Simulation summary

compound & system & method & remark & log10 of the rate constant of crossing the barrier in s⁻¹ (400 °C) & log10 of the rate constant of crossing the barrier in s⁻¹ (600 °C) & log10 of the rate constant of crossing the barrier in s⁻¹ (800 °C) & log10 of the rate constant of crossing the barrier in s⁻¹ (1000 °C) \\
\hline
otherwise H-covered Si(001)-2×1 & reaction SiH2CH3* + H* → SiH2* + CH4(g) (elimination from an adsorbed fragment; the group's CH3 leaves with the other site's H) at neighbouring atoms of two dimers in one row (Si-SiH2CH3 and Si-H), 2.36 nm² cell & transition-state theory on HSE06-D3(BJ)//r2SCAN+rVV10 & not checked against measurements & -8.3 & -3.5 & -0.4 & 1.6 \\